Simulation summary

- reconstructed clean C54-TiSi2(001) after adsorption of 11.5 N per nm², cell area 1.57 nm²: r2SCAN+rVV10 (remark: a rebuilt layer, which a real surface needn't reach; from a provisional projection) mean ICOHP of the intact back bonds to Si before the modification (lifted surface Ti bonded to 4 N of the added atoms) -2.68 eV, mean ICOHP of the intact back bonds to Si after the modification (lifted surface Ti bonded to 4 N of the added atoms) -0.35 eV
- (111) surface of CoSi2, terminated by a Si-Co-Si trilayer and initially bare, after adsorbing 12.8 Br per square nanometre, cell area 1.10 nm²: r2SCAN+rVV10 (remark: a rebuilt layer, which a real surface needn't reach; from a provisional projection) mean ICOHP of the intact back bonds to Si before the modification (surface Co bonded to 1 Br of the added atoms) -1.99 eV, mean ICOHP of the intact back bonds to Si after the modification (surface Co bonded to 1 Br of the added atoms) -1.91 eV